Computed values

Ag2CdSnTeS2Se in Cm
functional: PET-OMat-S+D3(BJ) (machine-learned potential)
bulk modulus B0: 48 GPa

YScNi2Zn in Imm2
functional: DFT (PBEsol)
bulk modulus B0: 107 GPa

Co4Pd3Pt3Ni2 in P1
functional: SevenNet-l3i5 (machine-learned potential)
bulk modulus B0: 200 GPa

MgSc4Zr in P4/mmm
functional: DFT (PBEsol)
bulk modulus B0: 59 GPa

Sr2Pd4P3 in I-4m2
functional: PET-OMat-S (machine-learned potential)
bulk modulus B0: 94 GPa

URe3O12 in Im-3m
functional: MACE-MPA-0 (machine-learned potential)
bulk modulus B0: 183 GPa

PdIn2 in Fddd
functional: DFT (PBEsol)
bulk modulus B0: 97 GPa

Mg4Bi3 in I-43d
functional: HSE06 hybrid DFT
bulk modulus B0: 46 GPa